{"compound": "CHC + O → C2 + OH reaction with all species adsorbed on Rh(100)", "method": "optB88-vdW//rev-vdW-DF2", "remark": "the same calculation in rev-vdW-DF2 missed its lab check", "activation barrier from the separately adsorbed reactants [eV]": 1.23}